Computed values

formula & space group & case & functional & remark & result \\
\hline
CaAg2V4O12 & P4/nbm & p-type transport & r²SCAN + SOC & The holes are so heavy that they may hop rather than move in bands, which the calculation assumes & thermopower at 600 K for a doping level of 1e+18 cm⁻³ 770 μV K⁻¹; thermopower at 600 K for a doping level of 1e+19 cm⁻³ 571 μV K⁻¹; thermopower at 600 K for a doping level of 1e+20 cm⁻³ 374 μV K⁻¹; thermopower at 600 K for a doping level of 1e+21 cm⁻³ 182 μV K⁻¹ \\
Zn2GaSbO6 & R3 & - & DFT-r2SCAN & - & C15 10.4 GPa \\
bismuth scandium oxide & R3c & conduction-band electrons & HSE06 + SOC & - & thermopower at 300 K for a doping level of 1e+18 cm⁻³ -544 μV K⁻¹; thermopower at 300 K for a doping level of 1e+19 cm⁻³ -348 μV K⁻¹; thermopower at 300 K for a doping level of 1e+20 cm⁻³ -166 μV K⁻¹; thermopower at 300 K for a doping level of 1e+21 cm⁻³ -48 μV K⁻¹ \\
AgB3O5 & Pna2_1 & p-type transport & HSE06 + SOC & The holes are so heavy that they may hop rather than move in bands, which the calculation assumes & thermopower at 300 K for a doping level of 1e+18 cm⁻³ 776 μV K⁻¹; thermopower at 300 K for a doping level of 1e+19 cm⁻³ 577 μV K⁻¹; thermopower at 300 K for a doping level of 1e+20 cm⁻³ 378 μV K⁻¹; thermopower at 300 K for a doping level of 1e+21 cm⁻³ 177 μV K⁻¹ \\
Nb3TeCl7 & P-3m1 & p-type transport & HSE06 + SOC & The holes are so heavy that they may hop rather than move in bands, which the calculation assumes & thermopower at 600 K for a doping level of 1e+18 cm⁻³ 740 μV K⁻¹; thermopower at 600 K for a doping level of 1e+19 cm⁻³ 542 μV K⁻¹; thermopower at 600 K for a doping level of 1e+20 cm⁻³ 343 μV K⁻¹; thermopower at 600 K for a doping level of 1e+21 cm⁻³ 144 μV K⁻¹ \\
Ba2LaSbO6 & C2/m & - & DFT-r2SCAN & - & E_f -2.86 eV per atom \\
BaSn2S5 & Pccn & conduction-band electrons & HSE06 + SOC & - & thermopower at 300 K for a doping level of 1e+18 cm⁻³ -373 μV K⁻¹; thermopower at 300 K for a doping level of 1e+19 cm⁻³ -190 μV K⁻¹; thermopower at 300 K for a doping level of 1e+20 cm⁻³ -63 μV K⁻¹; thermopower at 300 K for a doping level of 1e+21 cm⁻³ -51 μV K⁻¹ \\
KSmGeSe4 & P2_1 & - & r²SCAN and r²SCAN+rVV10 & - & static relative permittivity 10.1 \\